At the r2SCAN level, SrCu₂SiP (space group I4mm) shows a Re εr at 633 nm wavelength of 4.6 and an imaginary part of the dielectric function at 633 nm of 15.
According to r²SCAN+U, PuPoO4 (space group I41/amd) has a ΔHf of -2.4 eV atom⁻¹.
At the r²SCAN+rVV10 level, ZrNBr (space group R3̄m) shows a single-crystal elastic constant C11 of 173 GPa, a single-crystal elastic constant C12 of 72.8 GPa, a single-crystal elastic constant C13 of 16.1 GPa, a single-crystal elastic constant C33 of 48.5 GPa, a single-crystal elastic constant C44 of 10.2 GPa and a single-crystal elastic constant C14 of 0.4 GPa.
According to HSE06, yttrium indium telluride (Y₂InTe₄) (space group Fd3̄m) has a theoretical energy gap of 0.0 eV.
According to r2SCAN, La2AgCuO2Se2 (space group P-4m2) has an electric field gradient Vzz at Cu of -0.43 ×10²¹ V/m², an electric field gradient asymmetry η at the copper nucleus of 0.00, a magnitude of the Cu quadrupole coupling constant of 2.31 MHz, a highest NQR transition frequency for Cu of 1.16 MHz, an electric field gradient Vzz at Se of 5.04 ×10²¹ V/m² and an electric field gradient asymmetry η at the selenium nucleus of 0.31.
At the r2SCAN level, intermetallic Ca₄RhAu (space group C2/c) shows a single-crystal elastic constant C44 of 15.2 GPa, a single-crystal elastic constant C55 of 16.7 GPa, a single-crystal elastic constant C66 of 7.3 GPa, a single-crystal elastic constant C15 of 6.4 GPa, a single-crystal elastic constant C25 of 3.8 GPa and a single-crystal elastic constant C35 of -0.9 GPa.
At the r2SCAN level, RbNaN4 (space group I41/amd) shows an absorption cross section per unit volume of a small sphere in water from 400 to 700 nm of 1.7 μm²/μm³ and an absorption cross section per unit volume of a small sphere in water from 700 to 1350 nm of 55 μm²/μm³.
According to r2SCAN, ordered Sr₀.₅Ca₀.₅AuAs (space group P3̄m1) has an Im ε_inter at ħω = 0.5 eV of 8.8, an Im ε_inter at ħω = 0.75 eV of 10, an Im ε_inter at ħω = 1 eV of 9.9, an Im ε_inter at ħω = 1.25 eV of 7.9, an Im ε_inter at ħω = 1.5 eV of 6.2 and an Im ε_inter at ħω = 2 eV of 14.